According to r2SCAN+rVV10, a Si atom (in ClSi; bonded to Cl, and to 4 Ta of the surface) of reacted SiHCl3 (split into ClSi (on Ta), H (on Ta) and 2 × Cl (on Ta)) on bare Ta(110) (coverage 0.81 per nm²) (remark: other products may be lower) has a bond length Si-Cl of 2.07 Å, a shortest bond length Si-Ta (to the surface) of 2.48 Å, a longest bond length Si-Ta (to the surface) of 2.82 Å and a height above the adsorbate-free surface's top heavy atom of 1.8 Å.

At the r2SCAN+rVV10 level, a surface Si atom (bonded to Cl and 2 Si, and to C of the adsorbate; 1.8 Å below the adsorbate-free surface's top heavy atom) beside reacted HCHO (inserted into a surface Si-Si bond) on Si(100)-(2×1) with the dangling bond of every dimer atom saturated by one Cl (θ = 0.85 nm⁻²) (remark: other products may be lower) shows a bond length Si-Cl of 2.05 Å, a shortest bond length Si-Si of 2.33 Å, a longest bond length Si-Si of 2.37 Å and a bond length Si-C (to the adsorbate) of 1.88 Å.